Computed values

Formula  Space group  System  Functional  Remark  Surface energy γ [J m⁻²]
Ga2Al3P5  R3m  (11-20) surface, 7.7 Å film  PBEsol  -  0.93
TaWCr$_{2}$(110) surface  Fm$\bar{3}$m, No. 225  4.3 Å thick film  HSE06  doubtful: it includes the strain energy of another functional's geometry  3.41
WSnS$_{3}$Se(110) surface  Imm2, No. 44  10.2 Å thick film  r2SCAN  -  0.27
CoAuCuSn3  P-3m1  (10-10) surface, 3.5 Å film  PBEsol  -  0.97
CaHfIr(100) surface  P4/nmm, No. 129  4.5 Å thick film  PBEsol  -  1.11
MoZn$_{3}$(0001) surface  P6$_{3}$/mmc, No. 194  11.1 Å thick film  HSE06  doubtful: it includes the strain energy of another functional's geometry  1.90
CaRhSi  P4/nmm  (100) surface, 4.1 Å film  LDA  doubtful: it includes the strain energy of another functional's geometry  1.41
Sc$_{5}$PSe$_{4}$(100) surface  I4/m, No. 87  8.5 Å thick film  PBEsol  -  0.94